{"compound": "BiAsO3", "space_group": "P21/m", "method": "DFT (PBE)", "E_f [eV atom⁻¹]": -1.20}
{"compound": "Bi4Ge5Te11", "space_group": "R-3m", "method": "r2SCAN+D4", "E_f [eV atom⁻¹]": -0.13}
{"compound": "ScFe2Ge2", "space_group": "I4/mmm", "method": "DFT (r2SCAN)", "E_f [eV atom⁻¹]": -0.39}
{"compound": "RuAsPo", "space_group": "P2_1/c", "method": "DFT (r2SCAN)", "E_f [eV atom⁻¹]": -0.31}
{"compound": "SrCaAg2P2", "space_group": "Pnnm", "method": "hybrid DFT (HSE06)", "E_f [eV atom⁻¹]": -0.81}
{"compound": "Mg7Sn2Te3", "space_group": "R3m", "method": "DFT (r2SCAN)", "E_f [eV atom⁻¹]": -0.61}
{"compound": "L12 DyAl3", "method": "DFT (r2SCAN)", "E_f [eV atom⁻¹]": -0.46}
{"compound": "SbI3Cl6", "space_group": "C2/m", "method": "HSEsol", "E_f [eV atom⁻¹]": -0.49}
{"compound": "Co9Ni", "space_group": "P-3m1", "method": "DFT (r2SCAN)", "E_f [eV atom⁻¹]": 0.01}
{"compound": "Ni3Fe3O8", "space_group": "Imm2", "method": "r2SCAN+U", "E_f [eV atom⁻¹]": -1.42}
{"compound": "LiCoBO3", "space_group": "P-1", "method": "r2SCAN+U", "E_f [eV atom⁻¹]": -2.17}
{"compound": "Sm3O4Br", "space_group": "Cmcm", "method": "DFT (PBE)", "E_f [eV atom⁻¹]": -3.23}
{"compound": "NOBr", "space_group": "Pnma", "method": "r2SCAN+D4", "E_f [eV atom⁻¹]": 0.07}
{"compound": "Lu3Ni2TaO9", "space_group": "P2_12_12_1", "method": "r2SCAN+U", "E_f [eV atom⁻¹]": -3.06}
{"compound": "Nb4NiP", "space_group": "P4/mcc", "method": "DFT (r2SCAN)", "E_f [eV atom⁻¹]": -0.50}
{"compound": "LuAsO3", "space_group": "P2_1/m", "method": "hybrid DFT (HSE06)", "E_f [eV atom⁻¹]": -2.35}
{"compound": "FePbAs", "space_group": "P4/nmm", "method": "r2SCAN+rVV10", "E_f [eV atom⁻¹]": 0.05}
{"compound": "Ta4RuC3", "space_group": "R-3m", "method": "DFT (PBE)", "E_f [eV atom⁻¹]": -0.51}
{"compound": "GdOsB2", "space_group": "Pnma", "method": "DFT (r2SCAN)", "E_f [eV atom⁻¹]": -0.55}
{"compound": "BiBr", "space_group": "C2/m", "method": "vdW-DF-cx", "E_f [eV atom⁻¹]": -0.45}
{"compound": "Cd2BP5", "space_group": "I-4", "method": "DFT (PBE)", "E_f [eV atom⁻¹]": -0.06}
{"compound": "Cs2PtH6", "space_group": "Fm-3m", "method": "DFT (r2SCAN)", "E_f [eV atom⁻¹]": -0.48}
{"compound": "InMo4O6", "space_group": "P4/mbm", "method": "DFT (r2SCAN)", "E_f [eV atom⁻¹]": -1.74}
{"compound": "KYBe4N4", "space_group": "P4/nbm", "method": "r2SCAN+rVV10", "E_f [eV atom⁻¹]": -1.25}
{"compound": "NbBe2C2", "space_group": "P-3m1", "method": "DFT (r2SCAN)", "E_f [eV atom⁻¹]": -0.36}
{"compound": "La2(CN2)NCl", "space_group": "Cmmm", "method": "r2SCAN+rVV10", "E_f [eV atom⁻¹]": -1.64}
{"compound": "thiospinel CoRh2S4", "space_group": "Fd-3m", "method": "DFT (r2SCAN)", "E_f [eV atom⁻¹]": -0.61}
{"compound": "EuSiF6", "space_group": "P-31c", "method": "DFT (r2SCAN)", "E_f [eV atom⁻¹]": -3.70}
{"compound": "PoSe2", "space_group": "C2/m", "method": "r2SCAN+D4", "E_f [eV atom⁻¹]": -0.07}
{"compound": "Ag2MnHfSe4", "space_group": "I-42m", "method": "DFT (PBE)", "E_f [eV atom⁻¹]": -0.54}
{"compound": "Tl2ZnF4", "space_group": "I4/mmm", "method": "DFT (r2SCAN)", "E_f [eV atom⁻¹]": -2.22}
{"compound": "CsMo3Se3", "space_group": "P6_3/m", "method": "DFT (r2SCAN)", "E_f [eV atom⁻¹]": -0.87}